Calculated properties

Crystal  Space group  Functional  Result
AlSiS3  C2/m  r2SCAN+D3(BJ)  formation enthalpy -0.9 eV atom⁻¹
MoPt3Al2  P4/mmm  AM05  lowest optical phonon frequency at Γ (imaginary shown as negative) 55.83 cm-1